NaBH3 [P-1, #2], (110) surface plane, d_slab = 11.2 Å / PET-OMAD-S (machine-learned potential) / surface energy: 0.18 J/m²
Pd2Al [Pnma], (001) surface, 7.8 Å film / HSE03 / density of states within about 0.2 eV of the Fermi level: 0.287 states/eV per atom
Al2ZnAu2La [P-3m1, #164], (11-20) surface plane, d_slab = 8.8 Å / v2-sregTM (remark: doubtful) / density of states within about 0.2 eV of the Fermi level: 0.590 states/eV per atom
reidite (zirconium orthosilicate), zirconium-site iridium (Ir_Zr), 1 of 8 replaced / r2SCAN+rVV10 / net spin moment of the cell: 1 μB / largest spin moment on one atom: 0.555 μB
Rb4K2Fe2O5 [Cm], In substituting for Fe (site 1 of 2), 1 in 4 / r²SCAN / calculated widest gap near the Fermi level: 0.946 eV / calculated gap between filled and empty levels: 0.946 eV
scandium oxide bromide, neutral scandium antisite on the bromine site (Sc_Br) in a sheet, periodic cell with 24 atoms / GGA-PBEsol / height between the outermost atoms: 6.355 Å / mean outward shift of the defect site's first shell of neighbours: -0.056 Å / largest shift of a host atom: 1.010 Å
Co [P6/mmm], (0001) surface, 4.0 Å film / GGA-PBEsol / work function: 4.96 eV [experiment: Co (P63/mmc): work function = 5.2 eV (single crystal, (0001) face, angle-resolved photoemission)]
Ga5AlAg8 [Pm, #6] / r²SCAN / mean distance from Al to its 12 nearest neighbours: 2.862 Å / mean distance from Ga to its 12 nearest neighbours: 2.874 Å
AlPtTa [F-43m, #216], neutral aluminum antisite on the platinum site (Al_Pt), 24 atoms per supercell, pure elements as reference / MACE-MPA-0 (machine-learned potential) / formation energy: 2.96 eV
HgCd2Zn2MgTe6 [Cm, #8] / evGW0@r2SCAN / calculated band gap: 1.76 eV
Ga3AlAs3Sb [R3m] / PBEsol+D3(BJ) / calculated band gap: 0.00 eV
In3Sc2N5 [R3m, #160], neutral scandium vacancy (V_Sc) (site 2 of 2), periodic cell with 30 atoms / r²SCAN / mean outward shift of the defect site's first shell of neighbours: 0.304 Å / largest shift of a host atom: 0.354 Å
Pt2TiScCa [I-4m2, #119], (100) surface plane, d_slab = 13.1 Å / r2SCAN+SOC / surface energy: 1.40 J/m²
Ca2Pt4CuGe3 [P-4m2], neutral Ge vacancy (5-fold site), 30-atom cell, from the pure elements / AM05 (remark: doubtful: it includes the strain energy of another functional's geometry) / formation energy: 2.13 eV
Pb2NaLiBr4Cl2 [P1, #1] / PET-OMat-S+D3(BJ) (machine-learned potential) / shear modulus (Hill average): 7.32 GPa / Young's modulus (Hill average): 19.58 GPa / highest zone-centre vibration of the computed cell: 242.8 cm⁻¹ / energy of mixing from LiNaPb2Cl6 and LiNaPb2Br6 in the R3 structure: 4.699 meV/atom / Poisson's ratio (Hill average): 0.337 / longitudinal speed of sound in a polycrystal: 2.499 km/s
Sc2Y3SiTe5 [C2/m, #12] / HISS (remark: doubtful: it includes the strain energy of another functional's geometry) / energy of mixing from Sc5SiTe5 and Y5SiTe5 in the C2/m structure: 11.10 meV/atom
Au4YLa [P4/mmm, #123] / GGA-PBEsol / lowest optical phonon at the zone centre (negative if imaginary): 41.83 cm⁻¹
Ru7Ta6 [R-3m, #166], (10-11) surface plane, d_slab = 13.1 Å / PET-MAD-S 1.6 (machine-learned potential) / surface energy: 2.91 J/m²
Mo3TiTe8 [Pmm2, #25], neutral tellurium vacancy (V_Te) (site 2 of 4), 24 atoms per supercell, pure elements as reference / rVV10 / formation energy: 2.85 eV
PtMnSe4 [C2/m, #12], manganese-site vanadium, 1 of 6 replaced / vdW-DF2 (remark: not the ground state) / substitution energy: -0.22 eV
In2Mg2Ca2Ba [R-3m, #166], (11-20) surface plane, d_slab = 5.1 Å / MACE-MPA-0 (machine-learned potential) / surface energy: 0.48 J/m²
Pt8Sr2Sb5P7 [P1, #1] / r²SCAN / formation energy: -0.76 eV per atom
W2MoSe2Te4 [P-6m2], neutral W interstitial, 36-atom cell / r2SCAN+rVV10 (remark: doubtful: the moment doesn't fit the electron count, so bands are partly filled on this k-mesh) / net spin moment of the cell: 0.889 μB / largest spin moment on one atom: 0.192 μB
SiSn [F-43m], Ga substituting for Sn, 1 in 16 / vdW-DF-cx / calculated widest gap near the Fermi level: 0.474 eV / calculated gap between filled and empty levels: 0.000 eV
Cd3Mg3Se5Te [Cm] / GGA-PBEsol (remark: doubtful) / hole mass (harmonic mean over directions): 0.334 m_e
Ba2Zn4InGe3 [P-4m2] / r²SCAN / lattice constant a: 4.528 Å / lattice constant c: 10.94 Å
PtPd3 [P-6m2], Ir substituting for Pt, 1 in 9 / optB88-vdW (remark: doubtful: it includes the strain energy of another functional's geometry) / substitution energy: 0.40 eV
Si11Ge [C2, #5] / GAM / highest zone-centre vibration of the computed cell: 508.8 cm⁻¹
Ni5Co6Ir [Cmmm, #65], cobalt-site ruthenium (Ru_Co) (next to 4 Co, 2 Ir and 6 Ni), 1 of 18 replaced / r²SCAN / lattice constant a: 3.602 Å / lattice constant b: 10.24 Å / lattice constant c: 7.268 Å / mean distance from the doped site to its 12 nearest neighbours: 2.551 Å / change in volume per atom: 1.088 %
Sn2AuPdLa [P4/nmm, #129] / GGA-PBEsol / density of states within about 0.2 eV of the Fermi level: 0.402 states/eV per atom
Ba2AgIn2 [C2/m], (010) surface, 7.8 Å film / HSE06 / density of states within about 0.2 eV of the Fermi level: 0.538 states/eV per atom
Mo2WNb [Immm, #71], (100) surface plane, d_slab = 11.1 Å / MS-B86bl (remark: doubtful: it includes the strain energy of another functional's geometry) / surface energy: 3.63 J/m²